Compound & System & Theory & Remark & s-channel spin population in the atom's projector augmented-wave sphere [electrons] & α minus β p-electron population in the atom's PAW sphere [electrons] & Local d spin magnetization in the PAW sphere [electrons] \\
\hline
amorphous InGaZnO4 & In atom (neighbours O at 2.01, 2.05, 2.08, 2.30 and 2.34 Å; nearest metal Ga at 3.14 Å; 4.95 Å from the defect) at an O vacancy holding two H (charge +1; as two H on metals; the missing O was bonded to 1 Ga and 2 Zn; nearest metals Zn at 1.7 Å, Zn at 2.6 Å, Ga at 3.5 Å, Zn at 3.5 Å and Zn at 3.5 Å) & LAK on r2SCAN geometries & a learned potential made the glass; this form is never the stable one in HSE06 & 0.001 & 0.001 & 0.000 \\